Pu2O2Te (space group P-3m1, trigonal) by MACE-MPA-0 (machine-learned potential) -> lowest optical phonon at the zone centre (negative if imaginary) 72.68 cm⁻¹
C5H5BrClN (space group Pca21, orthorhombic), under an applied pressure of 1.5 GPa by rVV10 -> lowest optical phonon at the zone centre (negative if imaginary) 14.16 cm⁻¹
AgCuTeO4 (space group I-4) by MACE-MPA-0 (machine-learned potential) (remark: doubtful: it relaxed to a cell whose proportions differ from the given one's by over 8%) -> lowest optical phonon at the zone centre (negative if imaginary) -29.29 cm⁻¹
Ti3HfC2N2 (space group R-3m, rhombohedral) by r2SCAN -> lowest optical phonon at the zone centre (negative if imaginary) 124.5 cm⁻¹
CuS2 (space group R-3m) by rev-vdW-DF2 -> lowest optical phonon at the zone centre (negative if imaginary) 115.5 cm⁻¹
Cu3NbV2 (space group P4/mmm, tetragonal) by r2SCAN -> lowest optical phonon at the zone centre (negative if imaginary) 103.6 cm⁻¹
GeSi6C7 (space group Imm2, orthorhombic) by PET-OMat-S (machine-learned potential) -> lowest optical phonon at the zone centre (negative if imaginary) 154.6 cm⁻¹
BaSi4O9 (space group C2, monoclinic) by PBEsol -> lowest optical phonon at the zone centre (negative if imaginary) 39.50 cm⁻¹, mean electronic relative permittivity 3.153, long-wavelength refractive index (mean over directions) 1.776
B4AlP3As2 (space group Imm2, orthorhombic) by PET-OMAD-S (machine-learned potential) -> lowest optical phonon at the zone centre (negative if imaginary) 124.5 cm⁻¹
Ta8V (space group I4/mmm, tetragonal) by PBEsol -> lowest optical phonon at the zone centre (negative if imaginary) 76.94 cm⁻¹
Cu3AlCo3 (space group Imm2, orthorhombic) by EAM (force field) -> lowest optical phonon at the zone centre (negative if imaginary) 59.34 cm⁻¹
Pb2LaNbO6 (space group C2/m) by MACE-MPA-0 (machine-learned potential) -> lowest optical phonon at the zone centre (negative if imaginary) -58.27 cm⁻¹
MoTi2NbN4 (space group R3m) by SevenNet-0 (machine-learned potential) -> lowest optical phonon at the zone centre (negative if imaginary) 67.47 cm⁻¹
Ni6FeSb (space group P4/mmm, tetragonal) by PET-OMat-S (machine-learned potential) -> lowest optical phonon at the zone centre (negative if imaginary) 112.6 cm⁻¹
HfZr2VTe8 (space group P2/m) by rVV10 -> lowest optical phonon at the zone centre (negative if imaginary) 24.39 cm⁻¹
PdY2Ge (space group P21/m, monoclinic) by MACE-MPA-0 (machine-learned potential) -> lowest optical phonon at the zone centre (negative if imaginary) 66.08 cm⁻¹
SnCaSb2O8 (space group C2/m, monoclinic) by SevenNet-l3i5+D3(BJ) (machine-learned potential) -> lowest optical phonon at the zone centre (negative if imaginary) 75.89 cm⁻¹
PtK2I3Br (space group Amm2, orthorhombic) by LDA -> lowest optical phonon at the zone centre (negative if imaginary) 35.49 cm⁻¹
C28H22O2S4 (space group P21/c, monoclinic), under an applied pressure of 0.5 GPa by r²SCAN+D3(BJ) -> lowest optical phonon at the zone centre (negative if imaginary) 19.87 cm⁻¹
NbHf4N4 (space group I4/m, tetragonal) by PET-MAD-S 1.6 (machine-learned potential) -> lowest optical phonon at the zone centre (negative if imaginary) 108.6 cm⁻¹
Zn3SeTe2 (space group C2/c, monoclinic) by MACE-MPA-0 (machine-learned potential) -> lowest optical phonon at the zone centre (negative if imaginary) -39.52 cm⁻¹
MoBO4 (space group I-4, tetragonal) by PET-OMat-S (machine-learned potential) (remark: doubtful: it relaxed to a cell whose proportions differ from the given one's by over 8%) -> lowest optical phonon at the zone centre (negative if imaginary) 129.0 cm⁻¹
PbAu (space group P63/mmc, hexagonal) by HISS+SOC -> lowest optical phonon at the zone centre (negative if imaginary) 56.65 cm⁻¹
CuFeO3 (space group R-3, rhombohedral) by PBEsol -> lowest optical phonon at the zone centre (negative if imaginary) 135.4 cm⁻¹
GaPdHf (space group P-62m, hexagonal) by HSE06 -> lowest optical phonon at the zone centre (negative if imaginary) 96.69 cm⁻¹
Ga5Ti3 (space group Pmmm, orthorhombic) by SevenNet-l3i5 (machine-learned potential) -> lowest optical phonon at the zone centre (negative if imaginary) 95.63 cm⁻¹
W5Sb4 (space group I4/m, tetragonal) by PET-OMAD-S (machine-learned potential) -> lowest optical phonon at the zone centre (negative if imaginary) 79.01 cm⁻¹
CoRu4WTi2 (space group C2/m, monoclinic) by PET-OMat-S (machine-learned potential) -> lowest optical phonon at the zone centre (negative if imaginary) -95.68 cm⁻¹
Al4CuCo5 (space group P4/mmm, tetragonal) by PBEsol -> lowest optical phonon at the zone centre (negative if imaginary) 103.4 cm⁻¹
BaMgAl3 (space group I-4m2) by HSE06 -> lowest optical phonon at the zone centre (negative if imaginary) 110.8 cm⁻¹
CoAuS2 (space group P2/c, monoclinic) by r2SCAN -> lowest optical phonon at the zone centre (negative if imaginary) 56.35 cm⁻¹
InAl5As3Bi3 (space group P3m1, trigonal) by PBEsol -> lowest optical phonon at the zone centre (negative if imaginary) 24.53 cm⁻¹